formula & symmetry & theory & result \\
\hline
C$_2$H$_3$K$_2$O$_5$P & P2$_1$/c, no. 14 & r2SCAN+rVV10 & modulus of elasticity in shear 14.1 GPa; modulus of elasticity 36.1 GPa; negative ratio of transverse to axial strain 0.28; crystal density 2.30 g/cm3; B 26.3 GPa; A^U 0.77 \\
ZrMnBa$_2$Te$_5$ & Cmc2$_1$, no. 36 & r2SCAN+rVV10 shifted to the HSE06 gap & static refractive index n(0) 3.04; high-frequency dielectric constant 9.26; n at 589 nm 3.61; double refraction at long wavelengths 0.278; optical birefringence at 589 nm 0.535; photon energy hν at the 1 per micron onset of direct absorption 1.04 eV \\
MgMnSi2O6 & C2/c & r2SCAN+U shifted to the HSE06 gap & photon energy hν at the 1 per micron onset of direct absorption 5.72 eV; calculated absorption onset energy minus bandgap 1.18 eV; photon energy hν at the 10 per micron onset of direct absorption 7.65 eV; direct optical absorption coefficient α at λ = 589 nm 0.00 per μm; ideal PCE at 0.5 μm absorber thickness (direct transitions only) 0.0 % \\
C7H3AgN2O6 & P21/c & r2SCAN+rVV10 & modulus of elasticity in shear 9.5 GPa; modulus of elasticity 25.3 GPa; negative ratio of transverse to axial strain 0.33; crystal density 2.70 g/cm3; B 20.0 GPa; A^U 10 \\